Calculated properties

Compound & Space group & Functional & Bulk modulus B_0 [GPa] \\
\hline
AsIn4NP2 & #8 & MACE-MPA-0 (machine-learned potential) & 70 \\